Simulation summary

1. gaseous BHEt⁻, singlet, anion of: ethylhydridoboron: PBE0-D3(BJ)//ωB97X-D3(BJ) (remark: a ground state's spin is unsure) E_el(S = 1) − E_el(S = 0) -0.01 eV
2. gaseous TiF2(OH)⁻, singlet, anion of: difluoro(hydroxo)titanium: B2GP-PLYP-D3(BJ)//ωB97X-D3(BJ) E_el(S = 1) − E_el(S = 0) 0.07 eV
3. gaseous Ru(CO)2, name: dicarbonylruthenium: ωB97M-V//ωB97X-D3(BJ) E_el(S = 1) − E_el(S = 0) 0.15 eV
4. gaseous Nb(OH)3, name: trihydroxoniobium: PBE0-D3(BJ)//ωB97X-D3(BJ) (remark: a ground state's spin is unsure) E_el(S = 1) − E_el(S = 0) -0.10 eV
5. gaseous Mo(NH2)4, name: tetraamidomolybdenum: r2SCAN-D4//ωB97X-D3(BJ) E_el(S = 1) − E_el(S = 0) 0.14 eV
6. gaseous HfI(NMe2)2⁻, singlet, anion of: bis(dimethylamido)iodohafnium: r2SCAN-D4//ωB97X-D3(BJ) E_el(S = 1) − E_el(S = 0) 0.27 eV
7. gaseous MoCp2Br⁺, singlet, cation of: bromobis(cyclopentadienyl)molybdenum: ωB97M-V//ωB97X-D3(BJ) (remark: a ground state's spin is unsure) E_el(S = 1) − E_el(S = 0) 0.04 eV
8. gaseous ZrCl2(OtBu)⁻, singlet, anion of: (tert-butoxo)dichlorozirconium: B2GP-PLYP-D3(BJ)//ωB97X-D3(BJ) E_el(S = 1) − E_el(S = 0) 0.33 eV
9. gaseous InMe(hfac)⁻, singlet, anion of: (hexafluoroacetylacetonato)(methyl)indium: ωB97M-V//ωB97X-D3(BJ) E_el(S = 1) − E_el(S = 0) 0.60 eV
10. gaseous IrMeF3⁺, singlet, cation of: trifluoro(methyl)iridium: B2GP-PLYP-D3(BJ)//ωB97X-D3(BJ) E_el(S = 1) − E_el(S = 0) 0.25 eV
11. gaseous ZrS, name: zirconium monosulfide: ωB97M-V//ωB97X-D3(BJ) (remark: a ground state's spin is unsure; spin-contaminated) E_el(S = 1) − E_el(S = 0) 0.11 eV
12. gaseous ZrCpMe2⁻, singlet, anion of: (cyclopentadienyl)dimethylzirconium: ωB97M-V//ωB97X-D3(BJ) (remark: a ground state's spin is unsure) E_el(S = 1) − E_el(S = 0) 0.00 eV
13. gaseous Ru(C4H6), name: (butadiene)ruthenium: PBE0-D3(BJ)//ωB97X-D3(BJ) E_el(S = 1) − E_el(S = 0) 0.38 eV
14. gaseous TaMe3, name: trimethyltantalum: PBE0-D3(BJ)//ωB97X-D3(BJ) (remark: a ground state's spin is unsure) E_el(S = 1) − E_el(S = 0) -0.01 eV
15. gaseous Y(EtCp), name: (ethylcyclopentadienyl)yttrium: B2GP-PLYP-D3(BJ)//ωB97X-D3(BJ) (remark: a ground state's spin is unsure) E_el(S = 1) − E_el(S = 0) 0.51 eV
16. gaseous RuOF3⁻, singlet, anion of: trifluorooxoruthenium: ωB97M-V//ωB97X-D3(BJ) (remark: a ground state's spin is unsure) E_el(S = 1) − E_el(S = 0) 0.27 eV, electronic energy of the quintet relative to the singlet 0.46 eV